DFT results

Calculations on WRh2Ir [Amm2] with r²SCAN yield a volume per atom of 14 A^3/atom.

Calculations on RbLiCl2 [#63] with r²SCAN+rVV10 yield a bulk modulus of 22 GPa.

With r²SCAN, we obtain for Zr2Pd9Te [#123] a ρλ along the worst axis of 46.5 ×10⁻¹⁶ Ω m².

With r²SCAN+SOC, we obtain for Pb4GeS5 [I4] a spin-orbit-induced spin splitting in the valence band of 82 meV, a valence-band spin-splitting constant of 1.7 eV Å, a magnitude of the conduction-band spin splitting of 160 meV and a k-linear conduction-band spin-splitting coefficient of 2.4 eV Å.

With r²SCAN, we obtain for anhydrous carnotite (KUVO6) a calculated direct gap Eg^dir of 2.38 eV and a calculated Eg^SOC of 2.01 eV.

With r²SCAN, we obtain for LaSc3Pt2 [Pmc21] a plasma frequency of 1.72 eV, a Fermi velocity vF (rms) of 2.11 ×10⁵ m/s, a product of electrical resistivity ρ and carrier mean free path λ of 37.8 ×10⁻¹⁶ Ω m², a minimum plasma frequency of 1.48 eV, an ωp,max of 2.06 eV and a ρλ product along the best axis of 28.0 ×10⁻¹⁶ Ω m².

With r²SCAN, we obtain for Na2Pd(NO3)4 [#14] a number of electrons in occupied 4d states per Pd atom of 8.6, a normalized first moment of the occupied Pd 4d projected density of states about the VBM of -1.65 eV, a number of electrons in occupied 2p states per N atom of 1.8, a normalized first moment of the occupied N 2p projected density of states about the VBM of -8.81 eV, a number of electrons in occupied 2p states per O atom of 4.5 and a normalized first moment of the occupied O 2p projected density of states about the VBM of -4.33 eV.

Calculations on LiCeO2 [#14] with r²SCAN+U yield an EFG tensor eigenvalue Vzz for Li of -0.106 ×10²¹ V/m², a Li quadrupolar asymmetry parameter ηQ of 0.89, a magnitude of the Li quadrupole coupling constant of 0.103 MHz and a highest NQR transition frequency for Li of 0.058 MHz.

With r²SCAN, we obtain for Ti2Ni2SnSb [I-42d] an EFG tensor eigenvalue Vzz for Ti of 0.74 ×10²¹ V/m², a Ti quadrupolar asymmetry parameter ηQ of 0.95, a magnitude of the Ti quadrupole coupling constant of 4.39 MHz, a highest NQR transition frequency for Ti of 0.850 MHz, an EFG tensor eigenvalue Vzz for Ni of 0.91 ×10²¹ V/m² and a Ni quadrupolar asymmetry parameter ηQ of 0.91.

Calculations on HfZr2Pt9 [#123] with r²SCAN yield a CIELAB lightness L* of 79, a CIELAB a* of 4, a b* value of -3 and a C*ab of 5.

Calculations on Na4SrSi2Te6 [C2] with HSE06 yield a calculated electronic band gap of 2.7 eV.

Calculations on YCo2SiC [#63] with r²SCAN yield a ratio of absorption cross-section to particle volume for a small sphere suspended in water at wavelengths of 400 to 700 nm of 13 μm²/μm³ and a ratio of absorption cross-section to particle volume for a small sphere suspended in water at wavelengths of 700 to 1350 nm of 4.2 μm²/μm³.